Computed values

Calculations on NaTbS$_{2}$ (space group R$\bar{3}$m) with DFT-r2SCAN yield an effective mass of electrons of 0.54 m₀.